Simulation summary

La-doped wurtzite AlN with La on 16.7% of cation sites, (0001) monodomain film, in-plane biaxial strain -1%, a single quasi-random Al40La8N48 configuration by DFT (LDA) (remark: not checked against measurements) → piezoelectric constant e33 1.22 C/m², piezoelectric constant e31 -0.70 C/m², piezoelectric constant e15 -0.71 C/m², piezoelectric constant e31,f of a clamped film -1.14 C/m²